Simulation summary

Formula & Symmetry & System & Theory & Result \\
\hline
monoclinic ordered Ga0.75Al0.25N & Pm & silicon dopant on a gallium site (Si(Ga)) (site 1 of 3), 1 in 12 & PBEsol & lattice parameter a 5.155 angstrom; unit cell dimension b 3.161 angstrom; c lattice constant 5.469 angstrom; doped-site bond distance d_avg, averaged over the 4 nearest neighbours 1.781 angstrom; volume change per atom 0.040 % \\
zinc-blende GaN & F-43m & (110) surface, 4.8 Å film & PET-OMat-S (machine-learned potential) & γ_surf 1.80 J m-2 \\